Calculated properties

GaCa2AgSe4 (space group I-42m)
functional: GGA-PBEsol
remark: without LO-TO splitting
highest zone-center phonon frequency: 228 cm⁻¹

LaKSe2 (space group P63/mmc)
functional: SevenNet-0 (machine-learned potential)
remark: without LO-TO splitting
highest zone-center phonon frequency: 166 cm⁻¹

PbSrNa2Br6 (space group R3)
functional: PET-OMat-S (machine-learned potential)
remark: without LO-TO splitting
highest zone-center phonon frequency: 143 cm⁻¹

WV (space group Fd-3m), in the unit cell of TaW
functional: r²SCAN
remark: without LO-TO splitting
highest zone-center phonon frequency: 224 cm⁻¹

CaCu2Se2 (space group P-3m1)
functional: LDA
remark: without LO-TO splitting
highest zone-center phonon frequency: 225 cm⁻¹

AlNi2La2 (space group Immm)
functional: HSE06
remark: without LO-TO splitting
highest zone-center phonon frequency: 262 cm⁻¹

CuRu2W (space group Pmmm)
functional: GGA-PBEsol
remark: without LO-TO splitting
highest zone-center phonon frequency: 240 cm⁻¹

1T-TaSe2 (space group P-3m1)
functional: r2SCAN+rVV10
remark: without LO-TO splitting
highest zone-center phonon frequency: 268 cm⁻¹

WC-type tantalum nitride, +1.5% equibiaxial strain in (10-10), other strain components zero
functional: HSE06
remark: without LO-TO splitting
highest zone-center phonon frequency: 526 cm⁻¹

Ga5InSb5As (space group P3m1)
functional: r²SCAN
remark: without LO-TO splitting
highest zone-center phonon frequency: 249 cm⁻¹

Ba2CaB2Se4S2 (space group P-1)
functional: GGA-PBEsol
remark: without LO-TO splitting
highest zone-center phonon frequency: 826 cm⁻¹

InAlPAs (space group Pmm2)
functional: r²SCAN
remark: without LO-TO splitting
highest zone-center phonon frequency: 399 cm⁻¹

β-gold monoselenide (space group C2/m), uniaxial strain ∥ [001]: +0.5%
functional: HSE06+D3(BJ)
remark: without LO-TO splitting
highest zone-center phonon frequency: 236 cm⁻¹

MgZnS2 (space group Pmc21)
functional: r²SCAN
remark: without LO-TO splitting
highest zone-center phonon frequency: 356 cm⁻¹

CaMgSbH (space group P4/nmm)
functional: LDA+SOC
remark: without LO-TO splitting
highest zone-center phonon frequency: 815 cm⁻¹

Al7Ag (space group Cmmm)
functional: EAM (force field)
remark: without LO-TO splitting
highest zone-center phonon frequency: 297 cm⁻¹

Pb3BaO4 (space group I4mm), uniaxial strain ∥ [100]: +0.75%
functional: GGA-PBEsol
remark: without LO-TO splitting
highest zone-center phonon frequency: 444 cm⁻¹

HfSi3CGe3 (space group R3m)
functional: r²SCAN
remark: without LO-TO splitting
highest zone-center phonon frequency: 688 cm⁻¹

InZr3Hf2 (space group P4/mmm)
functional: PET-OMat-S (machine-learned potential)
remark: without LO-TO splitting
highest zone-center phonon frequency: 163 cm⁻¹

CsNO3 (cesium nitrate) (space group Pmmn), +2% equibiaxial strain in (100), other strain components zero
functional: GGA-PBEsol
remark: without LO-TO splitting
highest zone-center phonon frequency: 1387 cm⁻¹

PtSeTe (space group P3m1)
functional: rVV10
remark: without LO-TO splitting
highest zone-center phonon frequency: 178 cm⁻¹

cuprite (cuprous oxide), +1% (110) biaxial strain
functional: r²SCAN
remark: without LO-TO splitting
highest zone-center phonon frequency: 647 cm⁻¹
expt.: unstrained Cu2O (Pn-3m): highest zone-centre phonon 79 meV (Γ4- (Γ15-) mode)

LiAg9 (space group P4/mmm)
functional: MACE-MPA-0 (machine-learned potential)
remark: without LO-TO splitting
highest zone-center phonon frequency: 330 cm⁻¹

SnNi2Zr2 (space group Cmmm), +1.5% equibiaxial strain in (010), other strain components zero
functional: r²SCAN
remark: without LO-TO splitting
highest zone-center phonon frequency: 239 cm⁻¹